First-principles data

formula & case & functional & r(Cr-S) [Å] \\
\hline
gaseous CrS⁻ & sextet, anion of: chromium monosulfide & ωB97X-D3(BJ) & 2.146 \\